{"formula": "Sn2InAg", "sg": "P-6m2", "case": "-3% uniaxial strain along [11-20]", "xc": "DFT-LDA", "uniaxial stress, positive in tension [GPa]": -0.649}
{"formula": "AlTa8TiC6", "sg": "P-6m2", "case": "-3% uniaxial strain along [11-20]", "xc": "r²SCAN", "uniaxial stress, positive in tension [GPa]": -12.31}
{"formula": "Ag5AuIn2", "sg": "C222", "case": "-1.6% uniaxial strain along [010]", "xc": "GGA-PBEsol", "uniaxial stress, positive in tension [GPa]": -0.912}
{"formula": "Sc6InN7", "sg": "R-3m", "case": "-3% uniaxial strain along [11-20], other dimensions held", "xc": "GGA-PBEsol", "uniaxial stress, positive in tension [GPa]": -13.88}
{"formula": "Ga2In2Sb3P", "sg": "R3m", "case": "+1.5% uniaxial strain along [11-20]", "xc": "GGA-PBE", "uniaxial stress, positive in tension [GPa]": 0.644}
{"formula": "LuLaF6", "sg": "P2/m", "case": "+2.4% uniaxial strain along [010], other dimensions held", "xc": "GGA-PBE", "uniaxial stress, positive in tension [GPa]": 2.813}
{"formula": "rhombohedral barium titanate", "case": "-3.6% uniaxial strain along [1-100]", "xc": "GGA-PBE", "uniaxial stress, positive in tension [GPa]": -7.172}
{"formula": "rubidium-intercalated graphite (RbC8)", "case": "+2.4% uniaxial strain along [010]", "xc": "GGA-PBE", "uniaxial stress, positive in tension [GPa]": 12.86}